DFT results

1. monoclinic HfO$_{2}$($\bar{1}$11) hydroxylated to 2.3 bridged and 2.3 terminal OH groups/nm², F atom (bonded to Si, and to Hf of the surface) of intact adsorbed SiMe3F, at a coverage of 0.76/nm²: r²SCAN on r²SCAN+rVV10 geometries (remark: at best metastable, as a reacted form is lower) F Bader charge (ground state) -0.86 e, atoms-in-molecules (AIM) charge on F with the core vacancy present and its charge counted -0.07 e, number of electrons gained by the adsorbate on core-hole formation from Bader analysis, which overestimates the charge transfer 0.10
2. H-terminated Ge(100)-(2×1) (one H per dimer atom), F atom (bonded to Ge of the surface; F-surface Ge 1.80 Å) of reacted XeF2 (split into Xe (with no bond to the surface) and 2 × F (on Ge)), at a coverage of 0.78/nm²: r²SCAN on r²SCAN+rVV10 geometries (remark: other products may be lower) F Bader charge (ground state) -0.78 e, atoms-in-molecules (AIM) charge on F with the core vacancy present and its charge counted -0.04 e, number of electrons gained by the adsorbate on core-hole formation from Bader analysis, which overestimates the charge transfer 0.25
3. Si(100)-(2×1) with one NH$_{2}$ and one H coadsorbed on each dimer in a non-alternating arrangement along the row, F atom (bonded to Si of the surface; one of 2 alike) of reacted SF6 (split into F4S (with no bond to the surface) and 2 × F (on Si)), at a coverage of 0.85/nm²: r²SCAN on r²SCAN+rVV10 geometries (remark: other products may be lower) F Bader charge (ground state) -0.85 e, atoms-in-molecules (AIM) charge on F with the core vacancy present and its charge counted -0.04 e, number of electrons gained by the adsorbate on core-hole formation from Bader analysis, which overestimates the charge transfer 0.19, difference between the highest and lowest initial-state F 1s shifts of like atoms 0.22 eV
4. clean, dimerized Si$_{0.5}$Ge$_{0.5}$(100) with p(2x2) dimer buckling, F atom (in F3Si; bonded to Si; one of 3 alike) of reacted SiF4 (split into F3Si (on Ge) and F (on Si)), at a coverage of 0.82/nm²: r²SCAN on r²SCAN+rVV10 geometries (remark: one random arrangement of the alloy; other products may be lower) F Bader charge (ground state) -0.84 e, atoms-in-molecules (AIM) charge on F with the core vacancy present and its charge counted -0.02 e, number of electrons gained by the adsorbate on core-hole formation from Bader analysis, which overestimates the charge transfer 0.44, difference between the highest and lowest initial-state F 1s shifts of like atoms 0.10 eV
5. hexagonal lanthanum oxide, F$_{\mathrm{O}}$-Sr$_{\mathrm{La}}$, charge 0, on the O site with 6 La at 2.73 Å, atom: F with 5 La at 2.78 to 2.83 Å, 1 Sr at 2.80 Å and 6 O at 3.06 to 3.15 Å, part of the defect: r²SCAN net Bader charge on F in the ground state -0.86 e
6. clean (111) surface of copper, F atom (in F5Mo; bonded to Mo, and to Cu of the surface; F-Mo 1.94 Å, F-surface Cu 2.14 Å; one of 2 alike) of the adsorbed product of the step MoF6 → MoF5* + F*, at a coverage of 1.14/nm²: r²SCAN on r²SCAN+rVV10 geometries (remark: may be in another magnetic state; the product may have lower forms) F Bader charge (ground state) -0.65 e, atoms-in-molecules (AIM) charge on F with the core vacancy present and its charge counted -0.03 e, number of electrons gained by the adsorbate on core-hole formation from Bader analysis, which overestimates the charge transfer 0.74
7. bare C54-TiSi2(001), F atom (in F4Ta; bonded to Ta, and to Ti of the surface; one of 2 alike) of reacted TaF5 (split into F4Ta (on Si and Ti) and F (on Ti)), coverage 0.64 per nm²: r²SCAN on r²SCAN+rVV10 geometries (remark: the thin slab distorts; the surface is metastable, as it has a lower form; other products may be lower) F Bader charge (ground state) -0.73 e, atoms-in-molecules (AIM) charge on F with the core vacancy present and its charge counted -0.03 e, number of electrons gained by the adsorbate on core-hole formation from Bader analysis, which overestimates the charge transfer 0.60
8. bare (0001) surface of α-Al$_{2}$O$_{3}$, F atom (bonded to Ti) of intact adsorbed TiF4, at a coverage of 0.73/nm²: r²SCAN on r²SCAN+rVV10 geometries (remark: partly dissociated, with a bond stretched by over 18%; less sure, as electrons probably drifted into a level that the hole pulls down) atoms-in-molecules (AIM) charge on F with the core vacancy present and its charge counted 0.06 e, number of electrons gained by the adsorbate on core-hole formation from Bader analysis, which overestimates the charge transfer 0.42
9. AlN(0001) with 3/4 ML of F (1 ML = one per top-layer Al atom), surface F atom (bonded to Al, and to Zn of the adsorbate; 0.1 Å below the adsorbate-free surface's top heavy atom) beside intact adsorbed ZnEt2, at a coverage of 1.00/nm²: r²SCAN on r²SCAN+rVV10 geometries (remark: the slab has an unscreened polarization field; at best metastable, as a reacted form is lower; a bond of the surface opens) F Bader charge (ground state) -0.84 e, atoms-in-molecules (AIM) charge on F with the core vacancy present and its charge counted -0.04 e
10. CaF2 (Fm-3m), Y on Ca's site next to interstitial F, charge 0, atom: F with 1 Y at 2.37 Å, 8 F at 2.41 to 2.57 Å and 5 Ca at 2.64 to 2.82 Å, part of the defect: r²SCAN net Bader charge on F in the ground state -0.83 e, shift in the QTAIM atomic charge of F from its value in the defect-free crystal 0.02 e
11. bare GaAs(110), F atom (bonded to As of the surface) of reacted ClF3 (split into Cl (on As), F (on As) and 2 × F (on Ga)), coverage 0.74 per nm²: r²SCAN on r²SCAN+rVV10 geometries (remark: other products may be lower) F Bader charge (ground state) -0.68 e, atoms-in-molecules (AIM) charge on F with the core vacancy present and its charge counted 0.01 e, number of electrons gained by the adsorbate on core-hole formation from Bader analysis, which overestimates the charge transfer 0.21
12. bare monoclinic ZrO2(-111), F atom (bonded to Cl) of intact adsorbed ClF3, coverage 0.75 per nm²: r²SCAN on r²SCAN+rVV10 geometries (remark: at best metastable, as a reacted form is lower; less sure, as electrons probably drifted into a level that the hole pulls down) atoms-in-molecules (AIM) charge on F with the core vacancy present and its charge counted 0.09 e, number of electrons gained by the adsorbate on core-hole formation from Bader analysis, which overestimates the charge transfer 0.47
13. (0001) face of ruthenium with 25% of its hcp hollows filled by oxygen in a 2×2 superstructure, F atom (bonded to C, and to Ru of the surface) of intact adsorbed CF2, at a coverage of 0.99/nm²: r²SCAN on r²SCAN+rVV10 geometries (remark: at best metastable, as a reacted form is lower) F Bader charge (ground state) -0.64 e, atoms-in-molecules (AIM) charge on F with the core vacancy present and its charge counted 0.01 e, number of electrons gained by the adsorbate on core-hole formation from Bader analysis, which overestimates the charge transfer 0.62
14. clean (100)-oriented TiN surface, F atom (in F5W; bonded to W) of the adsorbed product of the step WF6 → WF5* + F*, at a coverage of 0.86/nm²: r²SCAN on r²SCAN+rVV10 geometries (remark: the program warned about the relaxation's electronic state; the product may have lower forms) F Bader charge (ground state) -0.64 e, atoms-in-molecules (AIM) charge on F with the core vacancy present and its charge counted 0.02 e, number of electrons gained by the adsorbate on core-hole formation from Bader analysis, which overestimates the charge transfer 0.85
15. clean (111) surface of platinum, F atom (in ClF; bonded to Cl) of reacted ClF3 (split into ClF (on Pt) and 2 × F (on Pt)), at a coverage of 0.94/nm²: r²SCAN on r²SCAN+rVV10 geometries (remark: other products may be lower) F Bader charge (ground state) -0.43 e, atoms-in-molecules (AIM) charge on F with the core vacancy present and its charge counted 0.04 e, number of electrons gained by the adsorbate on core-hole formation from Bader analysis, which overestimates the charge transfer 0.82